First-principles data

When MgAu2SiSe4 (space group I-42m) is calculated with PBEsol, the heat of formation is -0.35 eV/atom.

We ran HSE06 on Rb2K2AgAuSb2 (space group Pm, No. 6) and found that its heat of formation is -0.50 eV/atom.

When TaW6Co (space group P4/mmm, No. 123) is calculated with r2SCAN, the heat of formation is 0.10 eV/atom.

When Co5NiAl6 (space group Cmmm) is calculated with r2SCAN, the heat of formation is -0.57 eV/atom.